| compound | symmetry | system | method | result |
|---|---|---|---|---|
| titanite-type CaGe2O5 | C2/c | at 16 GPa | DFT (LDA) | m$_h$* (harmonic average over directions) 2.691 m₀ |
| TlVF$_8$ | Amm2, orthorhombic | - | GW (G0W0 from r²SCAN) | calculated smallest valence-to-conduction band gap at the same k-point 4.910 eV |